Simulation summary

Compound	Theory	Remark	Valence offset (film less substrate) [eV]	Conduction offset (film less substrate) [eV]
Sr$_{3}$P$_{2}$O$_{8}$ (0001) on a BaPdS$_{2}$ (110) substrate	r²SCAN+rVV10 with HSE06 band edges	-	-2.54	3.79
Pca21 HfO2(100) on P-3m1 SrZn2As2(0001)	r²SCAN+rVV10 with HSE06 band edges	-	-4.24	0.71
iron borate (10$\bar{1}$4) on a SrGeTeO$_{6}$ (11$\bar{2}$2) substrate	r²SCAN+rVV10 with HSE06 band edges	-	0.58	-0.94
gallium antimonide (110) on an InGaAs$_{2}$ (100) [zincblende (110)] substrate	r²SCAN+rVV10	not checked against measurements	0.55	0.61
indium niobate (110) on an InGaAs$_{2}$ (100) [zincblende (110)] substrate	r²SCAN+rVV10 with HSE06 band edges	-	-2.94	1.37
calcium sulfide (100) on a silica (001) (P4$_{1}$2$_{1}$2) substrate	r²SCAN+rVV10 with HSE06 band edges	-	3.09	-1.07
hexagonal cadmium sulfide (11$\bar{2}$0) on an InSbS$_{3}$ (001) substrate	r²SCAN+rVV10 with HSE06 band edges	-	0.05	0.09
F-43m GaP(110) on P-4m2 AlGaAs2(100) [zincblende (110)]	r²SCAN+rVV10 with HSE06 band edges	not checked against measurements	-0.27	0.19